Calculated properties

| Formula | Symmetry | Case | Functional | Remark | Result |
|---|---|---|---|---|---|
| YBiS3 | P21/m | - | r2SCAN and r2SCAN+rVV10 | - | frequency of the highest polar LO mode 319 cm^-1 |
| LaInO3 | P63/mmc | - | r2SCAN | - | shortest In–O distance 2.07 Å; shortest La–O distance 2.43 Å |
| ZnMnCrS4 | Imma, #74 | - | r2SCAN | without LO-TO splitting | highest Γ-point phonon frequency 376 cm^-1 |
| Ruddlesden-Popper Ba2ZrS4 | - | - | HSE06+SOC | - | undoped thermopower at 900 K with ∇T along a -688 uV/K; intrinsic Seebeck coefficient along the c axis at 900 K 1033 uV/K |
| Sc2Se3 | C2/c, #15 | at 600 K | r2SCAN | - | third- to second-order force ratio F_3/F_2 in percent at classical thermal displacements 26; four-phonon scattering as a percentage of all scattering of heat-carrying phonons 13; percentage contribution of tunneling to thermal conductivity 14 |
| K5Pr4Si4O16F | I-4, #82 | - | r2SCAN | - | C11 171 GPa; C12 63.7 GPa; C13 60.8 GPa; C33 172 GPa; C44 43.0 GPa; C66 36.0 GPa |
| W2MoSe6 | P-6m2 | - | r2SCAN and r2SCAN+rVV10 | signs depend on the cell's orientation | r22 0.27 pm/V |
| BaSrHf2O6 | I-42m, #121 | electrons in the conduction band | r2SCAN+SOC | - | largest ratio of power factor to scattering time at 300 K 7.4 ×10¹⁰ W/(m K² s); largest ratio of power factor to scattering time at 600 K 29 ×10¹⁰ W/(m K² s); largest ratio of power factor to scattering time at 900 K 58 ×10¹⁰ W/(m K² s) |
| Sr2ZnCoO2Se2 | P3m1, #156 | - | r2SCAN | - | average vibrational frequency of the strontium atoms 130 cm^-1; average vibrational frequency of the zinc atoms 153 cm^-1; average vibrational frequency of the cobalt atoms 185 cm^-1; average vibrational frequency of the oxygen atoms 381 cm^-1; average vibrational frequency of the selenium atoms 143 cm^-1 |
| NASICON-type MgTi4(PO4)6 | - | - | r2SCAN | - | one-dimensional rms displacement of Mg atoms at 298 K 0.090 Å; one-dimensional rms displacement of Ti atoms at 298 K 0.066 Å; one-dimensional rms displacement of P atoms at 298 K 0.066 Å; one-dimensional rms displacement of O atoms at 298 K 0.097 Å |
| HoNiSi2 | Cmcm | - | r2SCAN | - | superconducting gap Δ neglecting 4f magnetic moments 0.045 meV; superconducting penetration depth λ_L (4f moments omitted) 48 nm; superconducting ξ with 4f magnetism excluded 2200 nm; Sommerfeld constant γ including the electron-phonon factor (1 + λ) 4.4 mJ/(K² mol of formula units); density of states at the Fermi level for both spins 0.34 per eV per atom; free-carrier plasma frequency 4.9 eV |
| SrCa2Bi2 | P-3m1 | at 600 K | r2SCAN+rVV10 | - | phonon frequency at which cumulative κ_lat reaches 50% of the total 29 cm^-1; phonon frequency at which cumulative κ_lat reaches 90% of the total 66 cm^-1 |